DFT results

The (100) surface of VAu (space group P21/m) (8.2 Å film) was studied in HSE06 hybrid DFT, where its near-Fermi-level density of states (DOS, window half-width ≈ 0.2 eV) equals 0.445 states/eV per atom.
Within r2SCAN+D3(BJ), the (11-20) face of Ti-Ta-Nb compound TiTa₆Nb₂ (space group P-3m1) (9.2 Å slab) (remark: doubtful) is found to have a near-Fermi-level density of states (DOS, window half-width ≈ 0.2 eV) of 1.342 states/eV per atom.